Simulation summary

compound  symmetry  case  functional  single stable charge state of the dopant [e]
In3AlAs4  P-43m  Er on In's site, an ordered alloy  HSE06  0.00